DFT results

## In2 Se2 Te2 Zn1 (space group C2, no. 5)
DFT-r2SCAN results
calculated energy gap: 1.11 eV

## Ta1 W5 (space group Cmmm, no. 65), -3.6% strain applied along the [001] axis
DFT-HSE06 results
DOS near E_F (about ±0.2 eV): 0.255 states/eV per atom
ΔE vs. the undeformed cell: 25.68 meV per atom
applied uniaxial stress (σ > 0 for tension): -14.22 GPa